Calculated properties

* single Al atom adsorbed at the B step edge (triangular microfacet) of Ru(0001): PBEsol shortest distance to an Ru atom at the bottom of the step 2.49 angstrom, q_Bader at the step foot 1.13 e, absolute Hirshfeld spin magnetic moment at the base of the step 0.00 Bohr magnetons